{"formula": "Na2AlSi3O8(OH)", "sg": "P-1", "xc": "DFT-r2SCAN", "Na-projected mean phonon frequency [cm⁻¹]": 172, "Al-projected mean phonon frequency [cm⁻¹]": 491, "H-projected mean phonon frequency [cm⁻¹]": 1507, "Si-projected mean phonon frequency [cm⁻¹]": 599, "O-projected mean phonon frequency [cm⁻¹]": 511}